| formula | symmetry | method | calculated band gap [eV] |
|---|---|---|---|
| SrMgYWO6 | Cm | DFT-HSE06 | 0.0 |